DFT results

| crystal | system | functional | remark | energy change on moving the solute from a substitutional site in bulk Mo to the segregation site [eV] |
|---|---|---|---|---|
| In at the Σ17 (530)[001] symmetric tilt grain boundary in bcc Mo | substituting on the most compressed Mo site, one solute atom per 0.87 nm² | r²SCAN | this method missed its lab check | 0.02 |